{"formula": "a-In–Ga–Zn–O with cation ratio In:Ga:Zn = 2:3:1", "case": "O atom (bonded to 2 Ga and 2 Zn; to 2 Ga and 1 Zn without the defect; 2.26 Å from the defect) at an O vacancy with one H 3.0 Å away (charge -1; as H on metal; the missing O was bonded to 2 Ga and 1 Zn; the metals nearest to the vacant site are Zn at 1.8 Å, In at 2.0 Å, In at 2.5 Å, Ga at 3.3 Å and Ga at 3.5 Å)", "xc": "DFT (r2SCAN)", "remark": "not checked against measurements; a learned potential made the glass; metals trap two of the electrons, and in HSE06 such forms are almost never as stable as charge +1; includes a lasting rearrangement of the glass; without the cell's charged background, about 0.2 eV higher per unit of positive charge; with the core hole its sign may differ", "initial-state O 1s core-level shift (CLS) from the mean O binding energy in the defect-free film [eV]": 0.59, "ΔE_B(O 1s, initial state) with respect to the same site in the defect-free cell [eV]": 0.40}
{"formula": "4H-SiC", "case": "B–Al complex (B_C–Al_Si), 4H polytype, charge +1, spin 1/2, on the hexagonal site of Si and the quasi-cubic site of C, about Cs symmetry, nucleus: Si with 3 C at 1.86 to 1.90 Å and 1 B at 1.96 Å, 1.96 Å from the atom with the most spin, mean of 2 alike", "xc": "hybrid DFT (HSE06)", "remark": "this charge is never the stable one; probably depends on the cell's size; the isotropic part lacks core polarization", "²⁹Si Fermi contact term [MHz]": 13.4, "²⁹Si dipolar hyperfine coupling T (A∥ = a_iso + 2T) [MHz]": -7.81}
{"formula": "gas-phase dissociative ionization e⁻ + Fe(CO)3(thf) → Fe(CO)3⁺ + THF + 2 e⁻", "case": "thf: tetrahydrofuran", "xc": "PBE0-D3(BJ)//ωB97X-D3(BJ)", "remark": "not checked against measurements", "thermochemical threshold E_th(0 K) [eV]": 8.06}
{"formula": "reaction in which H2O2 in water oxidizes the silicon–germanium bond of the SiGe model cluster SiH2(GeH3)-GeH3", "case": "4 further explicit waters, etchant at 1 mol/L, one-step oxidation", "xc": "ωB97M-V/SMD//B3LYP-D4", "remark": "this method missed its lab check; ωB97M-V's barriers for Ge and SiGe are far above those from measured etch rates", "Δ‡G at 25 °C (greatest increase from the reactants or any preceding local minimum) [kJ mol⁻¹]": 129.0, "log10 of the Eyring rate constant per bond (s⁻¹) at 25 °C and 1 M etchant": -9.8, "log_10 of the second-order transition-state theory rate constant per bond in M⁻¹ s⁻¹ (25 °C, dilute limit)": -9.8}
{"formula": "beta-Ga2O3", "case": "Hf–Be complex (Hf_Ga–Be_Ga), charge +1, spin 1/2, on the Ga site with 4 O at a mean 1.84 Å and the Ga site with 6 O at a mean 2.00 Å, about C1 symmetry, nucleus: Hf with 6 O at 2.02 to 2.13 Å, part of the defect, 4.68 Å from the atom with the most spin", "xc": "hybrid DFT (HSE06)", "remark": "the isotropic part lacks core polarization", "smallest-magnitude principal value of the ¹⁷⁷Hf hyperfine tensor [MHz]": -0.01, "¹⁷⁷Hf principal hyperfine coupling constant (middle by magnitude) [MHz]": 0.01, "largest-magnitude principal value of the ¹⁷⁷Hf hyperfine tensor [MHz]": 0.12}
{"formula": "Ir", "sg": "Fm-3m", "case": "brittle cleavage along a (111) sheet of V solutes occupying Ir lattice sites, 3.91 V per nm² or 1 per 4 primitive cells of the plane, neutral cell, cut between atomic planes 2.22 Å apart", "xc": "RPBE on rescaled r2SCAN geometries", "remark": "the same calculation in r2SCAN missed its lab check; may be of another magnetic state", "segregation energy per V atom from the bulk to the relaxed fracture surface (negative for an embrittler) [eV]": 0.55, "relative change in relaxed cleavage energy compared with the pristine crystal [%]": 8.2}
{"formula": "unpassivated Cu(111) surface", "case": "reaction ZnEt* → Zn* + Et* (further dissociation; following ZnEt2 → ZnEt* + Et*; the grafted Zn is bonded to three Cu of the surface), 0.88 nm² cell", "xc": "r2SCAN+rVV10", "remark": "other bonds change too", "ΔE_ZPE of activation [eV]": -0.05, "zero-point energy correction to the reaction energy [eV]": -0.04}
{"formula": "clean Ge(001)-2×1", "case": "band of the symmetric P-H stretch of PH2 bonded to Ge (one mode per cell) at the reacting site after the step PH3(g) → PH2* + H* (at the two atoms of one dimer (bare Ge and bare Ge)), 2.6 nm² cell", "xc": "DFT-PBEsol", "remark": "the product may have lower forms", "harmonic frequency ω [cm⁻¹]": 2273}